Calculations on the conversion of one adsorbed C2H2 to 2 adsorbed CH species on the rhodium (111) surface precovered by CHC at an areal density of 3.0 per nm² (1.01 nm² cell) with rev-vdW-DF2 yield a transition-state C–C bond length for the bond being broken of 2.29 Å, a ν_imag of the transition state (magnitude, slab frozen) of 249 1/cm, a net Bader charge on the adsorbate in the activated complex of -0.46 e and a ΔZPE‡ (forward) of -0.06 eV.